Computed values

HSE06 predicts that monoclinic ScLuS2O6ClF in #6 (remark: doubtful: it includes the strain energy of another functional's geometry) has an energy of mixing from Sc2S2O6ClF and Lu2S2O6ClF in the Pm structure of 1.583 meV/atom.